Calculated properties

compound  system  functional  remark  result
amorphous In-Ga oxide (In:Ga = 2:1)  In atom (bonded to 6 O at 2.12 to 2.25 Å), defect-free, quenched sample 8  r2SCAN  such values missed their lab check, which had only other elements; a learned potential made the glass  ¹¹⁵In quadrupole coupling C_Q (eQV_zz/h) -121 MHz; asymmetry parameter of the nuclear quadrupole interaction 0.78
amorphous In-Zn mixed oxide with a molar In-to-Zn ratio of 2:1  In atom (bonded to 5 O at 2.04 to 2.24 Å), quenched, defect-free, sample ID 4  HSE06 on r2SCAN geometries  such values missed their lab check, which had only other elements; a learned potential made the glass; the sign means little, as η is near 1  ¹¹⁵In quadrupole coupling C_Q (eQV_zz/h) -251 MHz